Calculated properties

We ran r2SCAN meta-GGA on MgNaAgSnS4 (I-4) and found that its εs is 7.

We ran DFT (PBEsol) on ordered Cd0.25Mg0.75S (Pmm2) and found that its εs is 7.

We ran r2SCAN meta-GGA on SrPtTeO6 (P312) (-4.5% biaxial strain in the (0001) plane) and found that its εs is 8.

When ordered BeCd0.5Zn0.5Te2 (I-4) is calculated with DFT (PBEsol), the εs is 10.